Zn<sub>4</sub>Pd<sub>4</sub>La<sub>3</sub> (C2/m, monoclinic), Ge on the Zn site (Ge<sub>Zn</sub>), 1 in 12 / DFT (r2SCAN) / electronic density of states near the Fermi level (within about 0.4 eV) 0.516 states/eV per atom
W<sub>17</sub>ZnN<sub>18</sub> (R3m, rhombohedral) / r²SCAN+SOC (remark: doubtful: the average over energy may be far from the value at the Fermi level itself, and can even change the other way) / electronic density of states near the Fermi level (within about 0.4 eV) 0.431 states/eV per atom
SnMnSe<sub>4</sub> (C2/m, monoclinic) / DFT (LDA) / electronic density of states near the Fermi level (within about 0.4 eV) 0.404 states/eV per atom / spin polarisation in the vicinity of the Fermi level -5.02 % / largest atomic spin magnetic moment 2.931 μB
MoTiHfSi<sub>6</sub> (P2, monoclinic) / HSE12s / electronic density of states near the Fermi level (within about 0.4 eV) 0.229 states/eV per atom
full-Heusler Ga<sub>2</sub>RhLi / DFT (LDA) / electronic density of states near the Fermi level (within about 0.4 eV) 0.374 states/eV per atom
ScPt2Zn3 (P6/mmm), neutral Zn-on-Pt antisite, 36-atom cell / hybrid DFT (HSE06) / electronic density of states near the Fermi level (within about 0.4 eV) 0.400 states/eV per atom
Cu<sub>3</sub>Au<sub>5</sub> (Cmmm, orthorhombic), neutral missing Cu atom (v<sub>Cu</sub>) (next to 10 Au and 2 Cu), 32-atom cell / DFT-PBEsol / electronic density of states near the Fermi level (within about 0.4 eV) 0.281 states/eV per atom
Cu<sub>7</sub>Ag (Cmmm, orthorhombic), In on the Ag site (In<sub>Ag</sub>), 1 in 4 / hybrid DFT (HSE06) / electronic density of states near the Fermi level (within about 0.4 eV) 0.231 states/eV per atom
Al<sub>2</sub>CuPt<sub>2</sub>Ti (P2/m, monoclinic), Fe on the Pt site (Fe<sub>Pt</sub>) (12-fold site), 1 in 12 / HSE03 / electronic density of states near the Fermi level (within about 0.4 eV) 0.310 states/eV per atom / spin polarisation in the vicinity of the Fermi level -5.15 % / largest atomic spin magnetic moment 3.338 μB
Zn<sub>2</sub>Mg<sub>5</sub>Sr (Immm, orthorhombic), neutral missing Mg atom (v<sub>Mg</sub>) (9-fold site), 24-atom cell / DFT (r2SCAN) / electronic density of states near the Fermi level (within about 0.4 eV) 0.458 states/eV per atom
WAs (Cmcm, orthorhombic) / hybrid DFT (HSE06) / electronic density of states near the Fermi level (within about 0.4 eV) 0.403 states/eV per atom
Nb<sub>5</sub>Ta<sub>3</sub>As<sub>3</sub>P<sub>5</sub> (P1, triclinic) / DFT (r2SCAN) / electronic density of states near the Fermi level (within about 0.4 eV) 0.201 states/eV per atom